First-principles data

Calculations on a Ga atom (bonded to 5 O; 3.75 Å from the defect) at an O vacancy (charge +2; the missing O was bonded to 3 In; nearest metals In at 1.9 Å, In at 2.3 Å, In at 2.3 Å, Ga at 3.0 Å and Ga at 3.5 Å) in a-InGaZnO₄ cooled at a rate of 3 × 10¹² K/s with r²SCAN (remark: such values missed their lab check; a learned potential made the glass) yield a C_Q (e²qQ/h) of ⁷¹Ga of 6.4 MHz and a ηQ of 0.18.